Computed values

Within r2SCAN-D4/SMD//B3LYP-D4, the transformation of CH3C(O)OOH plus Ge(OH)(GeH3)2(SiH3) into CH3COOH plus Ge(OH)(GeH3)(SiH3)(OGeH3) under aqueous conditions (1 molar in pure water, molecules treated as undissociated, explicit solvent omitted) (remark: checked against only a few measurements) is found to have a ΔG at 25 °C of -349.2 kJ mol⁻¹.
H3PO4(aq) + SiH(SiH3)3(aq) → Si(SiH3)3(OP(O)(OH)2)(aq) + H2(aq) (1 molar in pure water, molecules treated as undissociated, explicit solvent omitted) was studied in PBE0-D3(BJ)/SMD//B3LYP-D4 (remark: checked against only a few measurements), where its ΔG at 25 °C equals -27.0 kJ mol⁻¹.
Within LC-ωPBE-D3(BJ)/SMD//B3LYP-D4, the aqueous reaction Si(CH3)(NH2)2(NHSiH3) + HF → SiF(CH3)(NH2)2 + SiH3(NH2) (undissociated molecules at 1 mol/L in pure water, no explicit solvent) (remark: checked against only a few measurements; the continuum hydrates HF too weakly) is found to have a ΔG at 25 °C of -82.3 kJ mol⁻¹.
the formation of Ge(OH)3(ONH2) and Ge(OH)4 from NH2OH and Ge(OH)3(OGe(OH)3) in an aqueous medium (1 molar in pure water, molecules treated as undissociated, explicit solvent omitted) was studied in ωB97M-V/SMD//B3LYP-D4 (remark: checked against only a few measurements), where its ΔG at 25 °C equals 6.5 kJ mol⁻¹ and its ΔE_rxn (electronic) equals 16.2 kJ mol⁻¹.
Within ωB97M-V/SMD//B3LYP-D4, the transformation of HF plus SiF(OSiH3)3 into SiF2(OSiH3)2 plus SiH3(OH) under aqueous conditions (1 molar in pure water, molecules treated as undissociated, explicit solvent omitted) (remark: checked against only a few measurements; the continuum hydrates HF too weakly) is found to have a ΔG at 25 °C of -23.7 kJ mol⁻¹ and a ΔE_rxn (electronic) of -16.1 kJ mol⁻¹.
the transformation of H2O2 plus Si(OH)3(AsH2) into H2O plus Si(OH)3(OAsH2) under aqueous conditions (1 molar in pure water, molecules treated as undissociated, explicit solvent omitted) was studied in ωB97M-V/C-PCM//B3LYP-D4 (remark: checked against only a few measurements), where its ΔG at 25 °C equals -389.8 kJ mol⁻¹.
Si(CH3)(OSiH3)3(aq) + H3PO4(aq) → Si(CH3)(OSiH3)2(OP(O)(OH)2)(aq) + SiH3(OH)(aq) (1 molar in pure water, molecules treated as undissociated, explicit solvent omitted) was studied in ωB97M-V/C-PCM//B3LYP-D4 (remark: checked against only a few measurements), where its ΔG at 25 °C equals 10.6 kJ mol⁻¹.
Within LC-ωPBE-D3(BJ)/SMD//B3LYP-D4, the formation of Ta(O)(OH)2(NH2) and Ta(O)(OH)3 from NH3 and Ta(O)(OH)2(OTa(O)(OH)2) in an aqueous medium (1 molar in pure water, molecules treated as undissociated, explicit solvent omitted) (remark: checked against only a few measurements) is found to have a ΔG at 25 °C of 62.2 kJ mol⁻¹.
the aqueous reaction Si(NH2)3(N(CH3)(SiH3)) + H3PO4 → SiH3(NHCH3) + Si(NH2)3(OP(O)(OH)2) (undissociated molecules at 1 mol/L in pure water, no explicit solvent) was studied in r2SCAN-D4/SMD//B3LYP-D4 (remark: checked against only a few measurements), where its ΔG at 25 °C equals -90.1 kJ mol⁻¹.
Within ωB97M-V/C-PCM//B3LYP-D4, the aqueous reaction H2O2 + H16OSi10 (SMILES O[Si]12[SiH2][SiH]3[SiH2][SiH]([SiH2][SiH]([SiH2]3)[SiH2]1)[SiH2]2) → H2O + H16O2Si10 (SMILES O[Si]12O[SiH2][SiH]3[SiH2][SiH]([SiH2][SiH]([SiH2]3)[SiH2]1)[SiH2]2) (1 molar in pure water, molecules treated as undissociated, explicit solvent omitted) (remark: checked against only a few measurements) is found to have a ΔG at 25 °C of -501.5 kJ mol⁻¹.
Within PBE0-D3(BJ)/SMD//B3LYP-D4, CH3COOH(aq) + SiF2(OH)(OSiH3)(aq) → SiF2(OH)(OC(O)(CH3))(aq) + SiH3(OH)(aq) (1 molar in pure water, molecules treated as undissociated, explicit solvent omitted) (remark: checked against only a few measurements) is found to have a ΔG at 25 °C of 36.5 kJ mol⁻¹.
the SiF3(OGe(OH)3) → SiF3(OP(O)(OH)2) step in water (H3PO4 consumed, Ge(OH)4 produced) (1 molar in pure water, molecules treated as undissociated, explicit solvent omitted) was studied in ωB97M-V/C-PCM//B3LYP-D4 (remark: checked against only a few measurements), where its ΔG at 25 °C equals 22.2 kJ mol⁻¹.
H3PO4(aq) + Ge(OH)3(SGeH3)(aq) → P(O)(OH)2(OGe(OH)3)(aq) + SH(GeH3)(aq) (1 molar in pure water, molecules treated as undissociated, explicit solvent omitted) was studied in r2SCAN-D4/SMD//B3LYP-D4 (remark: checked against only a few measurements), where its ΔG at 25 °C equals 9.9 kJ mol⁻¹.
the aqueous reaction NH3 + Ti(OH)3(OTi(OH)3) → Ti(OH)3(NH2) + Ti(OH)4 (undissociated molecules at 1 mol/L in pure water, no explicit solvent) was studied in PBE0-D3(BJ)/SMD//B3LYP-D4 (remark: checked against only a few measurements), where its ΔG at 25 °C equals 28.4 kJ mol⁻¹.
Within r2SCAN-D4/SMD//B3LYP-D4, the aqueous reaction CH3C(O)OOH + [SiH(OH)(BH3)(SiH3)]⁻ → CH3COOH + [Si(OH)2(BH3)(SiH3)]⁻ (undissociated molecules at 1 mol/L in pure water, no explicit solvent) (remark: checked against only a few measurements) is found to have a ΔG at 25 °C of -421.8 kJ mol⁻¹.
Within ωB97M-V/SMD//B3LYP-D4, the aqueous reaction Si(NH2)3(N(SiH3)2) + H2SO4 → Si(NH2)3(OS(O)2(OH)) + SiH3(NHSiH3) (1 molar in pure water, molecules treated as undissociated, explicit solvent omitted) (remark: checked against only a few measurements) is found to have a ΔG at 25 °C of -118.1 kJ mol⁻¹ and a ΔE_rxn (electronic) of -116.0 kJ mol⁻¹.
Within DLPNO-CCSD(T)/CBS//B3LYP-D4 plus ωB97M-V/SMD solvation, the transformation of HF plus GeH(GeH3)2(SiH3) into GeF(GeH3)2(SiH3) plus H2 under aqueous conditions (1 molar in pure water, molecules treated as undissociated, explicit solvent omitted) (remark: checked against only a few measurements; the continuum hydrates HF too weakly) is found to have a ΔG at 25 °C of -12.0 kJ mol⁻¹.
H2O2(aq) + Al(OH)2(NHAl(OH)2(H2O))(H2O)(aq) → Al(OH)2(OOH)(H2O)(aq) + Al(OH)2(NH2)(H2O)(aq) (1 molar in pure water, molecules treated as undissociated, explicit solvent omitted) was studied in DLPNO-CCSD(T)/CBS//B3LYP-D4 plus ωB97M-V/SMD solvation (remark: checked against only a few measurements), where its ΔG at 25 °C equals -24.6 kJ mol⁻¹.
the transformation of CH3C(O)OOH plus GeH2(OH)(SnH3) into CH3COOH plus GeH2(OH)(OSnH3) under aqueous conditions (1 molar in pure water, molecules treated as undissociated, explicit solvent omitted) was studied in ωB97M-V/C-PCM//B3LYP-D4 (remark: checked against only a few measurements), where its ΔG at 25 °C equals -354.5 kJ mol⁻¹.
Within ωB97M-V/C-PCM//B3LYP-D4, the aqueous reaction H3PO4 + In(OH)2(OInF(OH)(H2O))(H2O) → P(O)(OH)2(OInF(OH)(H2O)) + In(OH)3(H2O) (1 molar in pure water, molecules treated as undissociated, explicit solvent omitted) (remark: checked against only a few measurements) is found to have a ΔG at 25 °C of -4.1 kJ mol⁻¹.
the transformation of H2O2 plus In(OH)2(AsH2)(H2O) into H2O plus In(OH)2(OAsH2)(H2O) under aqueous conditions (1 molar in pure water, molecules treated as undissociated, explicit solvent omitted) was studied in ωB97M-V/SMD//B3LYP-D4 (remark: checked against only a few measurements), where its ΔG at 25 °C equals -264.9 kJ mol⁻¹ and its ΔE_rxn (electronic) equals -275.0 kJ mol⁻¹.
Within DLPNO-CCSD(T)/CBS//B3LYP-D4 plus ωB97M-V/SMD solvation, H3PO4(aq) + Ge(OH)3(OSiH3)(aq) → P(O)(OH)2(OGe(OH)3)(aq) + SiH3(OH)(aq) (1 molar in pure water, molecules treated as undissociated, explicit solvent omitted) (remark: checked against only a few measurements) is found to have a ΔG at 25 °C of 7.7 kJ mol⁻¹.
Within ωB97M-V/SMD//B3LYP-D4, the transformation of HF plus GeCl(OH)3 into HCl plus GeF(OH)3 under aqueous conditions (1 molar in pure water, molecules treated as undissociated, explicit solvent omitted) (remark: checked against only a few measurements; the continuum hydrates HF too weakly) is found to have a ΔG at 25 °C of 4.4 kJ mol⁻¹ and a ΔE_rxn (electronic) of 11.5 kJ mol⁻¹.
Within DLPNO-CCSD(T)/CBS//B3LYP-D4 plus ωB97M-V/SMD solvation, H2O2(aq) + Zn(OH)(OIn(OH)2(H2O))(H2O)2(aq) → In(OH)2(OOH)(H2O)(aq) + Zn(OH)2(H2O)2(aq) (1 molar in pure water, molecules treated as undissociated, explicit solvent omitted) (remark: checked against only a few measurements) is found to have a ΔG at 25 °C of 68.5 kJ mol⁻¹.